{"formula": "orthorhombic titanium tungsten niobium carbide (TiW₂NbC₄)", "sg": "Pmm2", "case": "under 10 GPa", "xc": "r²SCAN", "volume [Å³ per atom]": 10.5}
{"formula": "Co2NiSn2S2", "sg": "C2/m", "case": "+2% uniaxial strain along [001]", "xc": "MACE-MPA-0 (machine-learned potential)", "volume [Å³ per atom]": 16.0}